Calculated properties

compound  method  remark  binding energy of the free neutral atom to the sheet (positive if bound) [eV]
substrate-free 1L 2H-WS2 with one Hf adatom  HSE06  the same atoms are lower as another defect; not checked against measurements  1.43
an adatom of O on free-standing monolayer 2H-MoS2  rev-vdW-DF2  not checked against measurements  3.65